Calculated properties

AgCu [P4/mmm], -2% uniaxial strain along [100]
functional: r²SCAN
unit cell dimension c: 3.743 Å
density: 9.900 g/cm³
average nearest-neighbor distance: 2.710 Å
shortest Cu–neighbor distance in the first coordination shell: 2.710 Å
first-shell Cu bond distance (max.): 2.790 Å
mean transverse strain ε_trans: 0.843 %
experiment: unstrained AgCu (amorphous): density 9.75 g/cm³ (metallic glass)

Pd3NiSn2Sb6 [R-3], +0.5% biaxial strain in the (10-10) plane
functional: r²SCAN
unit cell dimension c: 11.22 Å
density: 8.200 g/cm³
average nearest-neighbor distance: 2.634 Å
shortest Sn–neighbor distance in the first coordination shell: 2.677 Å
first-shell Sn bond distance (max.): 2.883 Å
ε_⊥ (normal to the (10-10) plane): -0.641 %